{"compound": "Al2YAsSe6", "space_group": "P1", "method": "r2SCAN", "ΔH_f [eV/atom]": -1.1}
{"compound": "takedaite (calcium orthoborate)", "method": "DD-r2SCANH", "lowest direct band-to-band transition energy minus band gap in DD-r2SCANH [eV]": 0.02}
{"compound": "rubidium strontium arsenide RbSrAs", "space_group": "F-43m", "method": "HSE06", "calculated E_g^dir [eV]": 1.97, "density [g/cm3]": 3.53, "energy relative to the most stable decomposition products [meV/atom]": 153}
{"compound": "RhLiSeS", "space_group": "P3m1", "method": "r2SCAN", "volume [Å^3/atom]": 17}